* α-cristobalite SiO2(101) with 4.9 ≡Si-OH per nm² (one OH per surface Si bearing it), etch step (*NH)2(*O)SiF + CH3F(g) → (*NH)(*O)SiF2 + *NH(CH3) (CH3F breaking the Si-N back bond; NH in place of two of the site's O neighbours), 1.63 nm² surface cell: HSE06-D3(BJ)//r²SCAN+rVV10 (remark: r2SCAN+rVV10 missed its lab check on barriers; a lower path may exist) activation barrier (from the adsorbed state) 3.30 eV, transition-state energy (relative to the separated reactants) 2.83 eV, reverse barrier (from an intermediate) 2.87 eV